| Compound | System | Method | Remark | Result |
|---|---|---|---|---|
| hexagonal GaN | P_N, charge 0, atom: Ga with 3 N at 1.94 Å and 1 P at 2.20 Å, 2.2 Å from the defect | r2SCAN | - | Bader charge of Ga (ground state) 1.43 e; change in the Bader charge of Ga (from the perfect crystal) -0.18 e |
| InGaZnO₄ (amorphous, 6.9 surface OH per nm²) | surface Ga atom (bonded to 4 O, and to N of the adsorbate; 1.1 Å below the adsorbate-free surface's top heavy atom) beside the adsorbed product of the step O-In(NMe2)2* + H2O → O-In(NMe2)(OH)* + HNMe2 (earlier: In(NMe2)3 monomer binds at O-H and loses NMe2 as HNMe2), adsorbate coverage of 0.86 per nm² | r2SCAN on r2SCAN+rVV10 geometries | one small patch, and a learned potential made the glass; the surface is metastable, as it has a lower form; the product may have lower forms | Bader charge of Ga (ground state) 1.87 e; Bader charge of Ga (with the core hole, counting its charge) 2.24 e |